Computed values

MACE-MPA-0 (machine-learned potential) gives U2CoC2 in I4/mmm an incompressibility of 150 GPa.

r²SCAN gives TiAgAl in P63/mmc a calculated electronic band gap of 0.00 eV.

GGA-PBEsol gives TiMo3W2PtIr in Pm a near-Fermi-level density of states (DOS, window half-width ≈ 0.2 eV) of 0.965 states/eV per atom.

r²SCAN gives Pd2PtC2 in C2 a near-Fermi-level density of states (DOS, window half-width ≈ 0.2 eV) of 0.425 states/eV per atom.

MACE-MPA-0 (machine-learned potential) predicts that Ti2Hf2O7 in C2/m has an average volume per atom of 14.0 Å³/atom.

HSE gives SrC2 in P-1 (started as P-1 (form 2)) a calculated electronic band gap of 3.04 eV.

GGA-PBEsol gives MnAl2Ge in Cmcm (spins ferromagnetic) a near-Fermi-level density of states (DOS, window half-width ≈ 0.4 eV) of 0.486 states/eV per atom, a spin polarization ratio near the Fermi energy of -24.45 % and a largest atomic spin magnetic moment of 0.387 Bohr magnetons.

HSE gives Mg2HfAl in P4/mmm a calculated electronic band gap of 0.00 eV.

HSE gives In4AlPAs4 in Imm2 a calculated minimum direct band gap of 0.883 eV.

BEEF-vdW predicts that Cs2NaBi in P63/mmc has a formation energy per atom of -0.37 eV atom⁻¹.

GGA-PBEsol predicts that ZnNbVO6 in Cm has a CBM effective mass of 2.33 m_e.

rVV10 predicts that Mo2Br7Cl in Cm has a calculated electronic band gap of 0.00 eV.

r²SCAN gives YBiO2Se in Cmcm (-1.2% biaxial strain in the (100) plane) a CBM effective mass of 0.57 m_e.

GW (G₀W₀@r2SCAN) predicts that K4CuAgSbBi in Cm has a calculated minimum direct band gap of 1.976 eV.

LDA (VWN) gives Cu5Co3PtNi in P4mm a magnetic moment of 0.53 μB/atom.

HSE12s+SOC gives CeAsSb in P4/nmm (remark: doubtful) a near-Fermi-level density of states (DOS, window half-width ≈ 0.2 eV) of 0.269 states/eV per atom.

HSE gives PbHg2Te3 in P-3m1 (at 3 GPa) a near-Fermi-level density of states (DOS, window half-width ≈ 0.2 eV) of 0.203 states/eV per atom.

MACE-MPA-0 (machine-learned potential) gives Nb2CoCu in I4/mmm (-1.5% uniaxial strain along [110]) an average volume per atom of 14.7 Å³/atom.

r2SCANh gives AuGaGeSe4 in I-4 a calculated minimum direct band gap of 1.636 eV.

OFR2 gives ZrPtGe4 in P2/m a calculated electronic band gap of 0.00 eV.

DFT-LDA predicts that CrAg5 in Cmmm (spins parallel) has a magnetic moment of 0.68 μB/atom.

r²SCAN gives a 2D sheet of Na3Ga3Se4Te2 (remark: doubtful) a WF of 5.46 eV.

HSE gives CrMnCo4Al2 in P4/mmm (remark: doubtful: the cell isn't fully relaxed) a formation energy per atom of -0.15 eV atom⁻¹.

PET-OMat-S (machine-learned potential) gives SrPtCu4 in P-6m2 a formation energy per atom of -0.26 eV atom⁻¹.